Computed values

With r2SCAN+rVV10, we obtain for UAgI6 (P-31m) a me* in the ab plane of 4.1 mₑ and a me*[001] of 3.0 mₑ.
Calculations on Zn5Pt3La2 (Ibam) with r²SCAN yield a lightness (L*) of 80, a CIELAB a* of 1, a b* coordinate in CIELAB colour space of 9 and a chroma in the CIE L*a*b* colour space of 9.
Calculations on OsCaRa2O6 (Fm-3m) with r²SCAN yield a magnetization M of 0.00 Bohr magnetons per atom.
With r²SCAN, we obtain for Sc2GeN (P63/mmc) a G of 88.4 GPa, an E-modulus of 216 GPa, a Poisson coefficient of 0.22, a density of 4.78 g/cm^3, a hydrostatic bulk modulus of 131 GPa and a universal anisotropic index of 0.01.
Calculations on RbBaVF6 (P3m1) with r2SCAN+U yield a magnetization M of 0.22 Bohr magnetons per atom.
With r²SCAN, we obtain for AuSr2Si3 (Fmmm) a G of 52.7 GPa, an E-modulus of 126 GPa, a Poisson coefficient of 0.20, a density of 5.36 g/cm^3, a hydrostatic bulk modulus of 67.0 GPa and a universal anisotropic index of 0.58.
Calculations on InZnIr2 (Fm-3m) with r²SCAN yield a R(450 nm) of 47 %, a R(550 nm) of 50 %, a R(633 nm) of 48 % and a R(650 nm) of 48 %.
Calculations on Ni2ZnGe (P4/mmm) with r²SCAN yield an average volume per atom of 11.8 Å³/atom.